## Hf2Ni2Si3 [P21/m], Si-site Ge (3-fold site), substitution level 1/12
HSE06 results
energy of substitution: 0.49 eV

## A15 PdV3, vanadium-site Ga, substitution level 1/24
r2SCAN results
cell length a: 4.783 Å
mean dopant-site bond length (CN = 14): 2.794 Å
change in cell volume per atom: 0.148 %

## C5HfZr4 (110) surface [I4/mmm], film 4.7 angstroms in thickness
PBEsol results
work function: 3.09 eV

## Ca3Pt4Si2 [C2/m], (010) surface, 6.4 Å film
PBEsol results
DOS near E_F (about ±0.2 eV): 0.505 states/eV per atom